Simulation summary

vacancy-ordered double perovskite Rb2PdBr6 [Fm-3m], (331) surface, outermost layer 2 Br (out of RbBr3), subsurface RbBr (out of RbBr3) and Pd, from the bulk band edges / r2SCAN+rVV10 / VBM depth below vacuum 6.7 eV
Ba3Hf2TiO9 [P-3m1], (10-10) surface, ending in half a plane of O over BaTiO, from the bulk band edges / hybrid DFT (HSE06) / VBM depth below vacuum 6.8 eV
Ga0.25In0.75Se [P-6m2], random alloy / r2SCAN+rVV10 / average first-neighbour In–In interatomic distance 2.77 Å / average In–Ga nearest-neighbor distance 2.63 Å / average In–Se nearest-neighbor distance 2.64 Å / average first-neighbour Ga–Ga interatomic distance 2.48 Å / average Ga–Se nearest-neighbor distance 2.47 Å
B1 ZnO, (311) surface, outermost layer half a plane of O, subsurface Zn / DFT (r2SCAN) / half the trace of the surface stress tensor (tensile positive) 0.9 N/m
PtN2S2 [C2/m], missing sulfur atom (VS) / r2SCAN+rVV10 with HSE06 band edges / number of unpaired electrons (q = +1) 1 / number of unpaired electrons (q = 0) 0.00 / number of unpaired electrons (q = -1) 1 / number of unpaired electrons (q = -2) 2
cubic BaSnO3 [Pm-3m], missing oxygen atom (VO) / DD-RSH-CAM (remark: further charges may be stable) / ZPL for capture of a valence-band hole (initial charge state +1) 3.26 eV / Franck-Condon shift dFC for capture of a hole by a center of charge +1 0.88 eV / average phonon energy for hole capture in charge state +1 53 meV / lower limit of the Huang-Rhys parameter for hole capture at q = +1 16.7 / classical activation energy for non-radiative capture of a hole by the defect with charge +1 1.60 eV / peak emission energy Eem for hole capture at charge +1 (if radiative) 2.38 eV
SrSiN2 [P2_1/c], hydrogen at an interstitial site (H_i) / DD-RSH-CAM / (1+/1-) thermodynamic transition level above the valence band edge 2.96 eV / (1+/1-) thermodynamic transition level below the conduction band edge 1.88 eV
MgGaO(BO3) [Pnma], (102) surface, ending in MgGa over MgGaO8 / DFT (r2SCAN) / vertical relaxation of surface magnesium (negative towards the centre of the slab) -0.86 Å / vertical relaxation of surface gallium (negative towards the centre of the slab) 0.17 Å
AgGaP2S6 [C2] / r2SCAN+rVV10 / exfoliation energy normalised by in-plane area 16.8 meV/Å^2 / exfoliation energy E_exf 53 meV per atom / ionization potential (IP) of the isolated layer 6.04 eV / electron affinity of an isolated layer 4.32 eV
ZrCuSi2 [P4/nmm], Cu and Si on each other's sites, charge: 0 / DFT (r2SCAN) / energy cost of swapping two nearby atoms 1.22 eV
TaTe5 [Cmcm], (010) surface, ending in 2 Te over Te / r2SCAN+rVV10 / vertical relaxation of surface tellurium (negative towards the centre of the slab) 0.02 Å
CaCuIn2 [Cmcm], (001) surface, outermost layer half a plane of In, subsurface In and, on the other side, outermost layer half a plane of In, subsurface CaCu / DFT (r2SCAN) / mean surface excess energy per unit area 1.05 J/m² / azimuthally averaged mean surface stress (tensile > 0) 1.1 N/m
Ti5Si4 [P41212], (110) surface, ending in half a plane of Ti over 2 Si / DFT (r2SCAN) / half the trace of the surface stress tensor (tensile positive) 1.3 N/m
luzonite-type InGa3P4 [P-43m], (210) surface, ending in P over InGa, from the bulk band edges / DFT (r2SCAN) / VBM depth below vacuum 5.0 eV
orthorhombic ZnSiN2, nitrogen-on-zinc antisite (NZn) / DD-RSH-CAM / (2+/1+) thermodynamic transition level above the valence band edge 1.27 eV / (2+/1+) thermodynamic transition level below the conduction band edge 4.22 eV / (1+/0) thermodynamic transition level above the valence band edge 2.29 eV / (1+/0) thermodynamic transition level below the conduction band edge 3.20 eV / (0/1-) thermodynamic transition level above the valence band edge 2.67 eV / (0/1-) thermodynamic transition level below the conduction band edge 2.82 eV
MnIn4SnS8 [R3m], (10-11) surface, outermost layer Sn, subsurface S / DFT (r2SCAN) / E_vac − EF 5.5 eV
HfS2 [R-3m], lithium at an interstitial site (Li_i), in the growth environment that most promotes this defect / r2SCAN+rVV10 with HSE06 band edges / E_form at the VBM (q = +1) -1.77 eV / E_form at the VBM (q = 0) -0.01 eV
zinc-blende GaAs [F-43m], C on As's site next to a vacancy of Ga / hybrid DFT (HSE06) (remark: C_As–v_Ga(0) can rearrange into a lower defect; the host may rearrange around C_As–v_Ga(0); C_As–v_Ga can rearrange into a lower defect) / magnetic moment (q = 0) 0 Bohr magnetons
LaAg3P2S8 [C2/c], interstitial silver (Ag_i) / hybrid DFT (HSE06) / (1+/1-) thermodynamic transition level above the valence band edge 2.13 eV / (1+/1-) thermodynamic transition level below the conduction band edge 0.90 eV
Mn3Si [Pmmn], (010) surface, outermost layer half a plane of Mn, subsurface MnSi / DFT (r2SCAN) / E_vac − EF 3.9 eV
HgGa4P4Se [R3m], interstitial H, in the growth that favours it most / r2SCAN with HSE06 band edges / defect formation energy at mid-gap 1.64 eV
tetragonal Mg2TiO4, fluorine at the oxygen position (FO), Wyckoff position 8d at (0.03, 0.26, 0.75) / r2SCAN with HSE06 band edges (remark: further charges may be stable) / number of unpaired electrons (q = +1) 0.00 / number of unpaired electrons (q = 0) 1
alpha-Cu3V2O8 [P-1], (010) surface, ending in O (out of VO2) over VO (out of VO2) and CuO, from the bulk band edges / DFT (r2SCAN) / VBM depth below vacuum 8.1 eV
BaSb2O6 [P-31m], interstitial oxygen (O_i) / r2SCAN with HSE06 band edges / zero-phonon line for electron capture in charge state +1 3.14 eV / relaxation energy E_rel (electron capture, initial charge +1) 1.46 eV / avg. phonon energy (e⁻ capture at q = +1) 78 meV / classical energy barrier to non-radiative electron capture by the defect in charge state +1 0.49 eV / PL band maximum ħω_max for radiative capture of a CBM electron in charge state +1 1.68 eV / PL FWHM (300 K, electron capture, initial charge +1) 0.83 eV
PrOBr [P4/nmm], sulfur at the bromine position (SBr) / r2SCAN+rVV10 with HSE06 band edges / PL FWHM (300 K, electron capture, initial charge 0) 0.52 eV
Sr2YAlTe5 [Cmc2_1], zirconium at the yttrium position (ZrY) / DD-RSH-CAM (remark: further charges may be stable) / (1+/0) thermodynamic transition level above the valence band edge 1.34 eV / (1+/0) thermodynamic transition level below the conduction band edge 0.66 eV
Ba2FeWO6 [Immm] / r2SCAN+U / net magnetization 0.0 μ_B/atom
GdCuO2 [R-3m], (01-15) surface, outermost layer half a plane of GdO2, subsurface Cu, from the bulk band edges / DFT (r2SCAN) / electron affinity 2.3 eV
Sr3WO6 [R-3], hydrogen at an interstitial site (H_i) / r2SCAN with HSE06 band edges / number of unpaired electrons (q = +1) 0.00 / number of unpaired electrons (q = 0) 1 / number of unpaired electrons (q = -1) 0.00
Bi6IrO12 [R-3] / DFT (r2SCAN) / energy above the ground-state hull 17 meV per atom / E_coh 4.07 eV per atom / crystallographic density Dx 9.44 g cm⁻³ / formation energy per atom including spin-orbit coupling -1.036 eV per atom
CoFeO(PO4) [Pnma], (010) surface, ending in half a plane of Co over O, from the bulk band edges / r2SCAN+U / VBM depth below vacuum 6.9 eV
Ba8Rh2Au3 [C2/m], neutral Au vacancy, site 2a at 0 0 0, Au-rich / DFT (r2SCAN) / E_form 1.0 eV